r2SCAN+rVV10 run on rhombohedral KFe(CO)3(CN)3 [R-3] finished: EFG Vzz (K) = -1.31 ×10²¹ V/m², asymmetry parameter of the electric field gradient at K = 0.00, K quadrupolar coupling constant CQ (absolute value) = 1.91 MHz, highest zero-field quadrupole resonance frequency of the K nuclei = 0.954 MHz, EFG Vzz (Fe) = -0.79 ×10²¹ V/m², asymmetry parameter of the electric field gradient at Fe = 0.00